DFT results

With r2SCAN+rVV10, we obtain for cerium-substituted P21/c ZrO₂ (6.25% of cation sites) with the dopants filling adjacent cation planes in turn, the planes stacked along the polar phase's b axis (unstrained Zr₃₀Ce₂O₆₄ supercell) an average Bader charge of Ce of 2.41 e, an average Bader charge of Zr of 2.68 e and an average Bader charge of O of -1.33 e.
Calculations on the tetragonal polymorph of ZrO₂ (P42/nmc) with 12.5% of its cations replaced by Ce so that one cation plane normal to the polar phase's a axis is filled before the adjacent one is started (unstrained Zr₂₈Ce₄O₆₄ supercell) with r2SCAN+rVV10 yield an average Bader charge of Ce of 2.40 e, an average Bader charge of Zr of 2.70 e and an average Bader charge of O of -1.33 e.